Calculated properties

| crystal | case | functional | remark | quadrupole coupling C_Q of ¹¹⁵In [MHz] | field-gradient asymmetry η |
|---|---|---|---|---|---|
| In-Ga-Zn oxide (amorphous, 5:1:3 metal atomic ratio) | In atom (bonded to 5 O; 3.89 Å from the defect) at an O vacancy (charge +2; the missing O was bonded to 4 In; nearest metals In at 2.2 Å, In at 2.4 Å, In at 2.4 Å, In at 2.4 Å and Zn at 3.6 Å) | DFT-r2SCAN | such values missed their lab check, which had only other elements; a learned potential made the glass; the sign means little, as η is near 1 | 204 | 0.92 |